Computed values

Compound & Case & Functional & Remark & Result \\
\hline
amorphous GeSe & reaction Ge-Se + H2 → Ge-H + H-Se of one molecule with one Ge-Se bond, at one 2.38 Å bond picked as typical, with the attacked Ge bonded to 2 Se and 2 Ge, and the leaving Se to 2 Ge at an angle of 105° to the bond & r²SCAN+rVV10 & barely checked against measurements; a learned potential made the glass; other bonds change too; probably about 0.2 eV too low, to judge by coupled cluster on molecules & transition-state energy (relative to the free gas and the empty glass) 1.81 eV; activation barrier (from the molecule's lowest state beside the bond) 1.21 eV \\
amorphous silicon oxycarbide with 9% C and no H (modelled as Si42C10O64) & reaction Si-C + HCl → Si-Cl + H-C of one molecule with one Si-C bond, at one 1.89 Å bond picked as typical, with the attacked Si bonded to 2 O and 2 C, and the leaving C to 4 Si at angles of 82°, 112° and 120° to the bond & r²SCAN+rVV10 & barely checked against measurements; the glass is a bond-switching model; probably about 0.2 eV too low, to judge by coupled cluster on molecules & transition-state energy (relative to the free gas and the empty glass) 2.79 eV; activation barrier (from the molecule's lowest state beside the bond) 3.23 eV \\
α-cristobalite SiO$_{2}$(101) with 4.9 single Si-OH groups per nm² & reaction O-W(NtBu)2(NMe2)* + OH → O-W(NtBu)2(OH)* + NMe2 (ligand's substitution by a radical; following O-H* + W(NtBu)2(NMe2)2 → O-W(NtBu)2(NMe2)* + HNMe2; the grafted W is bonded to one O of the surface), surface supercell of 1.63 nm² & HSE06-D3(BJ)//r²SCAN+rVV10 & not checked against measurements; depends on whether the radical takes a hydrogen bond & transition-state energy (relative to the separated reactants) -1.24 eV; reverse barrier (from the adsorbed products) 0.39 eV \\
WO$_{3}$ with an amorphous structure & reaction W-O + H2 → W-H + H-O of one molecule with one W-O bond, for one representative 2.02 Å W–O bond, attacked W coordinated by 5 O, leaving O by 2 W, W–O–W angle 170° & PBE0-D3(BJ) on r²SCAN+rVV10 geometries & barely checked against measurements; a learned potential made the glass; its cells are open ones, with large voids; probably about 0.2 eV too low, to judge by coupled cluster on molecules; the search is unsure in glasses with a metal; reducing the cations instead may be far more favourable; the attacked bond doesn't fully break & transition-state energy (relative to the free gas and the empty glass) 1.73 eV; activation barrier (from the molecule's lowest state beside the bond) 1.88 eV \\
SnO$_{2}$ with an amorphous structure & reaction Sn-O + NH3 → Sn-NH2 + H-O of one molecule with one Sn-O bond, for a single typical 2.12 Å bond, target Sn 6-fold coordinated by O, leaving O 4-fold by Sn at 95°, 100° and 117° to the bond & r²SCAN on r²SCAN+rVV10 geometries & barely checked against measurements; a learned potential made the glass; other bonds change too; probably about 0.2 eV too low, to judge by coupled cluster on molecules; the search is unsure in glasses with a metal & transition-state energy (relative to the free gas and the empty glass) 2.96 eV \\
SrTiO$_{3}$ with an amorphous structure & reaction Sr-O + NH3 → Sr-NH2 + H-O of one molecule with one Sr-O bond, lowest obtained in a survey of bonds of the same type & rev-vdW-DF2 on r²SCAN+rVV10 geometries & barely checked against measurements; a learned potential made the glass; probably about 0.2 eV too low, to judge by coupled cluster on molecules; the search is unsure in glasses with a metal; the attacked bond doesn't fully break & transition-state energy (relative to the free gas and the empty glass) 0.35 eV \\
a-C:H with 36 at.% H (modeled as C$_{96}$H$_{54}$) & reaction C=C + NH3 → C(NH2)-CH of one molecule with one C=C bond, site-averaged over 3 representative bonds & r²SCAN on r²SCAN+rVV10 geometries & barely checked against measurements; the glass is a bond-switching model; probably about 0.2 eV too low, to judge by coupled cluster on molecules & transition-state energy (relative to the free gas and the empty glass) 3.52 eV; activation barrier (from the molecule's lowest state beside the bond) 3.36 eV \\
amorphous LaAlO3 & reaction La-O + H2 → La-H + H-O of one molecule with one La-O bond, at one 2.68 Å bond picked as typical, with the attacked La bonded to 6 O, and the leaving O to 1 Al and 3 La at angles of 92°, 100° and 141° to the bond & r²SCAN+rVV10 & barely checked against measurements; a learned potential made the glass; other bonds change too; probably about 0.2 eV too low, to judge by coupled cluster on molecules; the search is unsure in glasses with a metal; the attacked bond doesn't fully break & transition-state energy (relative to the free gas and the empty glass) 1.99 eV; activation barrier (from the molecule's lowest state beside the bond) 1.12 eV \\